According to vdW-DF-cx, a Bi_{Ti} center (site 1 of 2) in Ti3VO8 (Cmmm) (1-in-6 replacement) has a total spin moment ms of the cell of 0.983 μ_B and a largest on-site spin moment of 0.833 μ_B.

According to r2SCAN+D3(BJ), As substituting for Te in InTe (P63/mmc) (1 in 16) (remark: doubtful: the moment doesn't fit the electron count, so bands are partly filled on this k-mesh) has a total spin moment ms of the cell of 0.556 μ_B and a largest on-site spin moment of 0.052 μ_B.